{"compound": "isolated Zr atom on free-standing monolayer h-BN with a 55-77 Stone-Wales defect", "system": "at the first-order saddle point of the penetration path", "method": "r²SCAN+rVV10", "remark": "the atom heals the defect", "deformation energy of the sheet [eV]": 2.37}